Compound, Symmetry, System, Method, Remark, Computed photodiode band gap [eV]
In₂KNaO₄, "R3̄m, rhombohedral", "wavelength: 248, thickness: 2000, diameter: 50, bias: 3, gap: HSE06, bands: semilocal", "HSE06, with r2SCAN's spin-orbit correction", -, 3.68
cubic K₂O₃Sn₂, -, "wavelength: 580, thickness: 600, diameter: 10, bias: 0.5, gap: HSE06, bands: semilocal", "HSE06, with r2SCAN's spin-orbit correction", -, 1.64
beta-bismuth trioxide, -, "wavelength: 355, thickness: 2000, diameter: 50, bias: 3, gap: HSE06, bands: semilocal", "HSE06, with r2SCAN's spin-orbit correction", -, 2.51
As₂BaCdZn, "Pnma, orthorhombic", "wavelength: 940, thickness: 600, diameter: 5, bias: 1.2, gap: HSE06, bands: hse06", "HSE06, with r2SCAN's spin-orbit correction", -, 0.94
IrSbSe, "Pmn2₁, orthorhombic", "wavelength: 980, thickness: 1000, diameter: 20, bias: 1, gap: HSE06, bands: hse06", "HSE06, with r2SCAN's spin-orbit correction", -, 0.76
ThSb2O7, Imma, "wavelength: 248, thickness: 2000, diameter: 80, bias: 5, gap: HSE06, bands: semilocal, electron mobility: 65, hole mobility: 2.8", "HSE06, with r2SCAN's spin-orbit correction", with an input set by hand, 3.57
Ba₂BiMg₄Sb₃, "P3̄m1, trigonal", "wavelength: 580, thickness: 500, diameter: 5, bias: 0, gap: HSE06, bands: semilocal", "HSE06, with r2SCAN's spin-orbit correction", -, 0.95
O₄SbY, "P1̄, triclinic", "wavelength: 193, thickness: 1000, diameter: 30, bias: 2, gap: HSE06, bands: semilocal", "HSE06, with r2SCAN's spin-orbit correction", -, 4.35